Computed values

1. W(AsO3)(AsO4) in P3, No. 143, neutral oxygen monovacancy (V_O), O-rich: r²SCAN+U defect formation energy 1.33 eV
2. NaPd2PtGeSi in Imm2, No. 44, helium in an interstitial position (He_i): r²SCAN change of the cell's net moment with one He atom added 0.00 μB
3. cesium lanthanum sulfide (Cs2La2S3) in P-6m2, No. 187: r²SCAN+rVV10 (remark: the magnetic order is undecided) largest atomic moment 0.17 μB, magnetisation 0.03 T, size of the spin polarisation at Fermi level 21 %
4. Sr9Ti6O20(O2) in P2/m, No. 10, (0 1 0) surface: r²SCAN+U surface energy 0.37 J/m²